With DFT (PBEsol), we obtain for the (110) surface of Fe3Co2Ni (P4/mmm) (8.1 Å thin film) an average DOS within approximately ±0.2 eV of the Fermi level of 0.710 states/eV per atom and a maximum local spin moment of 2.953 μ_B.
Calculations on Ni2ZnGa (P4/mmm) with WC yield an average DOS within approximately ±0.2 eV of the Fermi level of 0.529 states/eV per atom and an average Fermi velocity of 5.288 10⁵ m/s.
Calculations on the (100) surface of face-centered tetragonal In (13.4 Å thin film) with DFT (PBEsol) yield an average DOS within approximately ±0.2 eV of the Fermi level of 0.491 states/eV per atom.
With WC, we obtain for the (010) surface of Cu2Al5 (P-1) (11.3 Å thin film) an average DOS within approximately ±0.2 eV of the Fermi level of 0.355 states/eV per atom.
Calculations on the (11-20) surface of WSiC2 (P3m1) (9.3 Å thin film) with DFT (r2SCAN) yield an average DOS within approximately ±0.2 eV of the Fermi level of 0.327 states/eV per atom.
Calculations on the (11-20) surface of CuAl7 (R-3m) (4.3 Å thin film) with DFT (LDA) yield an average DOS within approximately ±0.2 eV of the Fermi level of 0.396 states/eV per atom.
Calculations on CoTi (Pm-3m) with DFT (LDA) (remark: doubtful) yield an average DOS within approximately ±0.2 eV of the Fermi level of 1.299 states/eV per atom and an average Fermi velocity of 3.389 10⁵ m/s.
With PBE+D3(BJ), we obtain for a two-dimensional (2D) nanosheet of NiSe (P4/nmm) (2 monolayers) an average DOS within approximately ±0.2 eV of the Fermi level of 1.229 states/eV per atom.
With optB88-vdW, we obtain for the (001) surface of Pd (Fm-3m) (11.6 Å thin film) an average DOS within approximately ±0.2 eV of the Fermi level of 2.072 states/eV per atom.
With DFT (PBE), we obtain for the (100) surface of PdAuSn8 (C222) (6.6 Å thin film) an average DOS within approximately ±0.2 eV of the Fermi level of 0.389 states/eV per atom.
Calculations on the (110) surface of B2 LiAg (11.1 Å thin film) with DFT (r2SCAN) yield an average DOS within approximately ±0.2 eV of the Fermi level of 0.287 states/eV per atom.
Calculations on CoNiSi2 (P21) with DFT (PBEsol) yield an average DOS within approximately ±0.2 eV of the Fermi level of 0.402 states/eV per atom.
With revPBE, we obtain for PtCu4 (R-3m) an average DOS within approximately ±0.2 eV of the Fermi level of 0.326 states/eV per atom.
With rev-vdW-DF2, we obtain for a two-dimensional (2D) nanosheet of CuSnO2 (P4mm) (3 monolayers) (remark: doubtful) an average DOS within approximately ±0.2 eV of the Fermi level of 0.315 states/eV per atom.
Calculations on a (010) film of TiAl2 (about 12 Å thick, with Ir for the outermost Al) with DFT (PBE) yield an average DOS within approximately ±0.2 eV of the Fermi level of 0.708 states/eV per atom.
Calculations on the (110) surface of rock-salt ScN (14.2 Å thin film) with DFT (PBE) yield an average DOS within approximately ±0.2 eV of the Fermi level of 0.047 states/eV per atom.